Calculated properties

## hexagonal NaIBr2 (11-20) surface (P63/mmc, hexagonal), film 11.5 angstroms in thickness
SCAN+rVV10 results
ionisation energy: 6.16 eV

## monoclinic ordered Cd0.5Hg0.5Te (P21/c, monoclinic), 2D sheet, 3 ML
GAM results
ionisation energy: 5.15 eV

## Ba2In2O5 (C2/m), (001) surface, 17.8 Å film
SCAN+rVV10 results
ionisation energy: 5.00 eV

## orthorhombic ordered Ga0.4Al0.6As0.6Sb0.4 (100) surface (Imm2, orthorhombic), film 4.1 angstroms in thickness
LDA results
ionisation energy: 5.05 eV

## monoclinic BaSF (100) surface (C2/m, monoclinic), film 11.7 angstroms in thickness
vdW-DF3-opt1 results
ionisation energy: 3.46 eV

## monoclinic Ga2InBAs4 (010) surface (Cm, monoclinic), film 3.9 angstroms in thickness
HSE03 results
ionisation energy: 5.64 eV

## InGaSeTe, sheet
r²SCAN-L results
remark: doubtful
ionisation energy: 5.46 eV

## hexagonal SnCdS2 (11-20) surface (P63mc, hexagonal), film 10.2 angstroms in thickness
PBEsol results
ionisation energy: 5.29 eV